DFT results

Formula & System & Functional & Remark & Result \\
\hline
S at the Σ7 (321)[-111] STGB of bcc Mo & 1 solute atom per 0.93 nm² & r2SCAN meta-GGA & not checked against measurements & free-surface segregation energy, ΔE_seg^FS, relative to substitutional solute in bulk Mo, for the lowest-energy site on either fracture surface (negative = segregation favored) -4.55 eV \\
ruthenium at the coincidence-lattice interface of molybdenum (110) with the titanium-terminated (111) face of TiN & A = 0.98 nm² per solute, coincidence lattice of 14:13 surface meshes, azimuthal rotation 0.8°, TiN strained by 0.2% and -2.7% & r2SCAN meta-GGA & not checked against measurements; an idealized interface, with no sites tried inside the TiN & free-surface segregation energy of a solute from a substitutional site in bulk Mo to the TiN fracture surface (negative if bound) -0.36 eV \\